Computed values

According to r²SCAN+rVV10, AuScSnTe₃ (Cmcm) has a CIELAB lightness of 77, an a* value of 0.00, a b* value of 1 and a chroma C* of 1.
At the r2SCAN level, FeCoGaAl (I-4m2) shows a V/N of 12 Å³ per atom.
At the r²SCAN+rVV10 level, CsTbTe₄ (P4/nbm) shows an E_f of -1.1 eV/atom.
According to r2SCAN, La₂BiF₁₁ (Ibam) has a V/N of 18 Å³ per atom.